Relaxed structures from a DFT study of Cu substituting for Si at the coincidence interface of Si-terminated NiSi2(111) with Ti-terminated TiN(111)

They can include metastable forms and reference structures, such as a clean host or a free molecule. Learned potentials proposed many of the starting structures, and made any amorphous part.

A slab (CuN36Ni35Si69Ti48, net moment 7.3 μB), relaxed in r2SCAN with the first 45 atoms held:
189
Lattice="9.52 3.2978 0 -7.616 6.5957 0 0 0 36.29" pbc="T T F"
N 3.157 1.159 12.534
N 0.295 1.735 12.628
N 5.086 3.35 12.628
N -3.527 4.989 12.628
N -2.555 2.259 12.672
N 7.907 2.807 12.701
N 2.234 3.922 12.666
N -0.645 4.449 12.701
N -6.39 5.574 12.666
N 4.113 6.116 12.701
N 1.253 6.656 12.745
N -1.605 7.173 12.666
Ti 4.711 1.685 13.67
Ti 1.925 2.243 13.67
Ti -4.781 6.147 13.67
Ti -0.062 0.108 13.814
Ti 3.856 4.473 13.814
Ti -1.939 5.492 13.814
Ti -0.971 2.774 13.925
Ti -3.793 3.373 13.925
Ti 6.619 3.927 13.925
Ti 0.979 4.978 13.91
Ti 2.844 7.257 13.91
Ti -0.063 7.733 13.91
Si 1.121 2.339 15.942
Si 5.196 2.333 15.942
Si -4.462 5.402 15.942
Si 2.997 5.608 15.928
Si -0.526 5.669 15.928
Si 1.288 8.69 15.928
Si -2.555 2.259 15.977
Ni 3.157 1.159 16.403
Ni -0.691 1.114 16.601
Ni -2.496 4.445 16.601
Ni 5.042 4.515 16.601
Ni 1.219 4.474 16.86
Ni 3.159 7.717 16.86
Ni -0.619 7.776 16.86
Si -0.662 3.339 17.449
Si 3.169 3.348 17.356
Si 6.954 3.377 17.449
Si -6.36 6.671 17.356
Si -2.569 6.651 17.356
Si 5.083 6.656 17.449
Si 1.253 6.656 17.575
Ti -0.02 0.059 6.502
Ti 4.748 1.711 6.499
Ti 1.884 2.261 6.5
Ti -0.971 2.808 6.503
Ti -3.823 3.355 6.503
Ti 6.649 3.91 6.503
Ti 3.793 4.461 6.502
Ti 0.934 5.008 6.505
Ti -1.917 5.554 6.502
Ti -4.776 6.102 6.5
Ti 2.839 7.203 6.505
Ti -0.014 7.756 6.505
N 1.567 0.608 7.652
N -1.289 1.157 7.663
N 6.33 2.256 7.659
N 3.476 2.811 7.652
N 0.62 3.358 7.659
N -2.235 3.905 7.663
N -5.095 4.458 7.659
N 5.379 5.01 7.663
N 2.523 5.561 7.662
N -0.33 6.102 7.662
N -3.187 6.652 7.652
N 1.566 8.302 7.662
Ti 3.157 1.159 8.858
Ti 0.298 1.712 8.882
Ti -2.555 2.258 8.895
Ti 7.915 2.805 8.893
Ti 5.066 3.358 8.881
Ti 2.209 3.914 8.882
Ti -0.648 4.456 8.893
Ti -3.508 5.002 8.881
Ti -6.37 5.556 8.882
Ti 4.108 6.109 8.893
Ti 1.253 6.655 8.902
Ti -1.599 7.199 8.882
N 4.754 1.71 10.137
N 1.881 2.267 10.137
N -4.78 6.096 10.137
N -0.036 0.053 10.159
N -0.97 2.806 10.169
N -3.822 3.358 10.169
N 6.646 3.91 10.169
N 3.796 4.478 10.159
N 0.943 5.013 10.172
N -1.904 5.542 10.159
N 2.831 7.208 10.172
N -0.015 7.745 10.172
Ti 1.559 0.602 11.381
Ti 6.359 2.259 11.441
Ti 3.474 2.821 11.381
Ti 0.604 3.381 11.44
Ti -5.107 4.432 11.44
Ti -3.178 6.649 11.381
Ti -1.287 1.155 11.452
Ti -2.234 3.908 11.452
Ti 5.375 5.009 11.452
Ti 2.515 5.564 11.475
Ti -0.323 6.108 11.475
Ti 1.568 8.294 11.475
Si 3.158 1.158 18.837
Si -0.653 1.15 18.946
Si -2.545 4.458 18.946
Si 5.056 4.464 18.946
Si 1.252 4.464 19.096
Si 3.153 7.75 19.096
Si -0.643 7.753 19.096
Ni 3.187 3.331 19.739
Ni -2.591 6.642 19.741
Ni -6.355 6.693 19.741
Ni -0.673 3.329 19.788
Ni 6.953 3.39 19.788
Ni 5.097 6.649 19.788
Ni 1.254 6.654 19.905
Si 5.064 2.242 20.548
Si 1.266 2.266 20.547
Si -4.471 5.56 20.548
Si -2.554 2.257 20.602
Si -0.677 5.54 20.556
Si 3.184 5.538 20.556
Si 1.256 8.883 20.556
Si -0.658 3.338 22.12
Si 3.176 3.343 22.089
Si 6.958 3.375 22.121
Si -2.571 6.647 22.09
Si -6.357 6.675 22.09
Si 5.085 6.655 22.12
Si 1.256 6.654 22.181
Ni 5.069 2.245 22.887
Ni -2.554 2.258 22.946
Ni 1.262 2.269 22.886
Ni -0.673 5.539 22.879
Ni 3.185 5.542 22.878
Ni -4.471 5.556 22.887
Ni 1.252 8.881 22.878
Si -0.641 1.17 23.693
Si 3.157 1.158 23.678
Si 5.067 4.441 23.694
Si -2.57 4.459 23.694
Si 1.259 4.464 23.659
Si -0.647 7.745 23.659
Si 3.148 7.755 23.659
Si 1.258 2.264 25.232
Si 5.065 2.25 25.232
Si -0.661 5.536 25.22
Si -4.466 5.556 25.232
Si 3.18 5.556 25.22
Si 1.241 8.872 25.221
Si -2.555 2.258 25.277
Ni -0.642 1.166 26.015
Ni 3.157 1.158 25.999
Ni 5.063 4.444 26.016
Ni -2.566 4.461 26.016
Ni 1.272 4.47 25.967
Ni -0.649 7.731 25.968
Ni 3.136 7.763 25.967
Si 6.972 3.343 26.779
Si -0.644 3.372 26.778
Si 3.168 3.36 26.802
Si -2.562 6.644 26.803
Si -6.373 6.665 26.802
Si 1.251 6.654 26.784
Si 5.044 6.656 26.779
Si 1.311 4.473 28.335
Si -0.66 7.688 28.337
Si 3.11 7.787 28.335
Si 3.158 1.154 28.369
Si -0.681 1.184 28.457
Si -2.564 4.411 28.458
Si 5.102 4.463 28.457
Ni 6.976 3.209 29.011
Ni -0.532 3.433 29.011
Ni 4.933 6.714 29.012
Ni 3.171 3.341 29.079
Ni -2.572 6.645 29.082
Ni 1.253 6.649 29.078
Ni -6.361 6.667 29.08
Cu -2.555 2.253 29.458
Si 5.072 2.242 29.774
Si 1.258 2.271 29.773
Si -4.477 5.55 29.773
Si 3.156 5.549 29.772
Si -0.656 5.555 29.774
Si 1.256 8.849 29.772
